- B3 magnesium telluride: DFT (PBEsol) mean electron mass 0.16 electron masses
- Mg4Zn2Cd2TeSSe6 (Cm): DFT (r2SCAN) mean electron mass 0.16 electron masses
- Ga2TeS (C2/m): LDA (VWN) (remark: doubtful) mean electron mass 0.16 electron masses
- Sr4Mg2Bi3P (Cm): DFT (PBEsol) mean electron mass 0.09 electron masses
- MgTl2SiSe4 (I-42m): AM05 mean electron mass 0.30 electron masses
- Ba2SrCaTe4 (P2/m): TM mean electron mass 0.37 electron masses
- Ba3AsPO2Se6 (P3m1): revTPSS (remark: doubtful) mean electron mass 0.33 electron masses
- Cs3Ag2Cl3I2 (I4/mmm): mTASK mean electron mass 0.41 electron masses
- titanium orthosilicate (TiSiO4) (I41md): TASK (remark: doubtful) mean electron mass 3.25 electron masses
- TiSnPtSe6 (P312), sheet, 2 layers: r2SCAN+rVV10 mean electron mass 0.80 electron masses
- Ag2TeCl6 (R-3): PBEsol+D3(BJ) mean electron mass 1.23 electron masses
- Br2ICl (C2/m): TASK mean electron mass 2.19 electron masses
- InAl4P2As3 (Imm2): PBEsol+D3(BJ) mean electron mass 0.38 electron masses
- BaSrCa2Sb2O (I4mm): DFT-LDA mean electron mass 0.15 electron masses
- Tl4Cr2F2I3Cl3 (C2): hybrid DFT (HSE06) mean electron mass 0.40 electron masses
- Ba2HfZrSn4O14 (C2): mBJ mean electron mass 0.58 electron masses